Calculated properties

We ran r2SCAN+rVV10+SOC on a neutral Si vacancy (VSi) (site 1 of 3) in tetragonal Ca$_{2}$Pt$_{3}$Si$_{4}$Ta [P$\bar{4}$m2] (40-atom cell) and found that its density of states within about 0.4 eV of the Fermi level is 0.395 states/eV per atom. We ran BEEF-vdW on tetragonal CuMo$_{4}$Nb$_{5}$ [P4/mmm] and found that its density of states within about 0.4 eV of the Fermi level is 0.807 states/eV per atom.